- wurtzite AlN with Zn on 4.17% of the cation sites and Zr on 4.17% of the cation sites, stress-free, one quasi-random Al44Zn2Zr2N48 cell: HSE06 (remark: the same calculation in r2SCAN+rVV10 missed its lab check) optical permittivity perpendicular to c 4.32, optical permittivity along c 4.53
- yttrium-doped wurtzite Al0.75Sc0.25N (2.08% of cation sites), zero stress, one Al35Sc12YN48 special quasirandom structure (SQS): LDA (remark: the same calculation in r2SCAN+rVV10 missed its lab check) optical permittivity perpendicular to c 5.23, optical permittivity along c 5.47
- erbium-doped wurtzite GaN (25% of cation sites), zero stress, one Ga36Er12N48 special quasirandom structure (SQS): LDA (remark: the same calculation in r2SCAN+rVV10 missed its lab check) optical permittivity perpendicular to c 6.24, optical permittivity along c 6.34
- wurtzite AlN with Mg on 12.5% of the cation sites and Hf on 12.5% of the cation sites, with the dopants filling whole columns along c, stress-free, Al36Mg6Hf6N48 cell: HSE06 (remark: the same calculation in r2SCAN+rVV10 missed its lab check) optical permittivity perpendicular to c 4.45, optical permittivity along c 4.66
- wurtzite Zn0.67Mg0.33O with Y on 12.5% of the cation sites and compensating vacancies on 6.25% of the cation sites, stress-free, one quasi-random Zn23Mg16Y6O48 cell: r²SCAN+rVV10 (remark: this method missed its lab check) optical permittivity perpendicular to c 3.58, optical permittivity along c 3.61
- wurtzite Al0.67Sc0.33N with Lu on 8.33% of the cation sites, stress-free, one quasi-random Al28Sc16Lu4N48 cell: HSE06 (remark: the same calculation in r2SCAN+rVV10 missed its lab check) optical permittivity perpendicular to c 4.89, optical permittivity along c 5.10
- gallium-doped wurtzite Al0.67Sc0.33N (8.33% of cation sites), (0001) film, equibiaxial strain +1%, one SQS realization, cell contents Al28Sc16Ga4N48: LDA (remark: the same calculation in r2SCAN+rVV10 missed its lab check) optical permittivity perpendicular to c 5.48, optical permittivity along c 5.81
- boron-doped wurtzite GaN (4.17% of cation sites), (0001) film, equibiaxial strain -2%, one SQS realization, cell contents Ga46B2N48: r²SCAN+rVV10 (remark: this method missed its lab check) optical permittivity perpendicular to c 5.23, optical permittivity along c 5.58
- boron-doped wurtzite GaN (4.17% of cation sites), zero stress, one Ga46B2N48 special quasirandom structure (SQS): r²SCAN (remark: the same calculation in r2SCAN+rVV10 missed its lab check) optical permittivity perpendicular to c 5.37, optical permittivity along c 5.54
- wurtzite GaN alloyed with Ca and Ti at 16.7% and 16.7% of the cation sites, respectively, (0001) film, equibiaxial strain +2%, one SQS realization, cell contents Ga32Ca8Ti8N48: PBEsol (remark: the same calculation in r2SCAN+rVV10 missed its lab check) optical permittivity perpendicular to c 6.72, optical permittivity along c 6.85
- scandium-doped wurtzite AlN (29.2% of cation sites), zero stress, one Al34Sc14N48 special quasirandom structure (SQS): HSE06 (remark: the same calculation in r2SCAN+rVV10 missed its lab check) optical permittivity perpendicular to c 4.67, optical permittivity along c 4.87
- wurtzite Al0.75Sc0.25N alloyed with Mg and Ti at 8.33% and 8.33% of the cation sites, respectively, zero stress, one Al28Sc12Ti4Mg4N48 special quasirandom structure (SQS): PBEsol (remark: the same calculation in r2SCAN+rVV10 missed its lab check) optical permittivity perpendicular to c 5.61, optical permittivity along c 6.04
- indium-doped wurtzite Al0.83Sc0.17N (4.17% of cation sites), zero stress, one Al38Sc8In2N48 special quasirandom structure (SQS): HSE06 (remark: the same calculation in r2SCAN+rVV10 missed its lab check) optical permittivity perpendicular to c 4.53, optical permittivity along c 4.72
- wurtzite AlN with Mg on 8.33% of the cation sites and Si on 8.33% of the cation sites, (0001) film at -3% biaxial strain, one quasi-random Al40Mg4Si4N48 cell: LDA (remark: the same calculation in r2SCAN+rVV10 missed its lab check) optical permittivity perpendicular to c 4.42, optical permittivity along c 4.73
- wurtzite AlN doped with 16.7% B on the cation sites, with the dopants aligned in continuous columns along the c axis, no applied stress or strain, modeled with an Al40B8N48 cell: PBEsol (remark: the same calculation in r2SCAN+rVV10 missed its lab check) optical permittivity perpendicular to c 4.68, optical permittivity along c 4.88
- wurtzite GaN with Gd on 25% of the cation sites, stress-free, one quasi-random Ga36Gd12N48 cell: PBEsol (remark: the same calculation in r2SCAN+rVV10 missed its lab check) optical permittivity perpendicular to c 6.64, optical permittivity along c 6.72
- indium-doped wurtzite AlN (8.33% of cation sites) with dopants filling consecutive basal planes in turn, no applied stress or strain, modeled with an Al44In4N48 cell: r²SCAN+rVV10 (remark: this method missed its lab check) optical permittivity perpendicular to c 4.38, optical permittivity along c 4.59
- indium-doped wurtzite AlN (16.7% of cation sites) with dopants filling consecutive basal planes in turn, no applied stress or strain, modeled with an Al40In8N48 cell: LDA (remark: the same calculation in r2SCAN+rVV10 missed its lab check) optical permittivity perpendicular to c 4.88, optical permittivity along c 5.15
- wurtzite AlN with Mg on 2.08% of the cation sites and O on 2.08% of the anion sites, stress-free, one quasi-random Al47MgN47O cell: r²SCAN+rVV10 (remark: this method missed its lab check) optical permittivity perpendicular to c 4.16, optical permittivity along c 4.35
- Al0.83Sc0.17N (wurtzite), O content 6.25% of anion sites, compensating cation vacancies 2.08% of cation sites, zero stress, one Al39Sc8N45O3 special quasirandom structure (SQS): PBEsol (remark: the same calculation in r2SCAN+rVV10 missed its lab check) optical permittivity perpendicular to c 4.84, optical permittivity along c 5.14
- wurtzite AlN with Sc on 33.3% of the cation sites, (0001) film at +2% biaxial strain, one quasi-random Al32Sc16N48 cell: r²SCAN (remark: the same calculation in r2SCAN+rVV10 missed its lab check) optical permittivity perpendicular to c 4.99, optical permittivity along c 5.28
- wurtzite AlN alloyed with Li and V at 4.17% and 4.17% of the cation sites, respectively, zero stress, one Al44Li2V2N48 special quasirandom structure (SQS): PBEsol (remark: the same calculation in r2SCAN+rVV10 missed its lab check) optical permittivity perpendicular to c 4.98, optical permittivity along c 5.32
- Zn-substituted wurtzite GaN, 18.8% on cation sites, with 6.25% of N sites vacant to compensate, zero stress, one Ga39Zn9N45 special quasirandom structure (SQS): r²SCAN+rVV10 (remark: this method missed its lab check) optical permittivity perpendicular to c 5.92, optical permittivity along c 6.11
- wurtzite AlN alloyed with Li and Ti at 4.17% and 8.33% of the cation sites, respectively, zero stress, one Al42Ti4Li2N48 special quasirandom structure (SQS): PBEsol (remark: the same calculation in r2SCAN+rVV10 missed its lab check) optical permittivity perpendicular to c 4.96, optical permittivity along c 5.28